Calculated properties

compound  case  functional  remark  transition level above valence band of amorphous InGaZnO4 (+4/+3) [eV]
near-interface N_O plus F in an a-SiO2/a-InGaZnO4 stack  6.5 Å from interface 1 on the amorphous InGaZnO4 side  TASK  one site in one model; includes a wider rearrangement of the stack; an unsure charge correction; the same calculation in HSE06 missed its lab check  1.44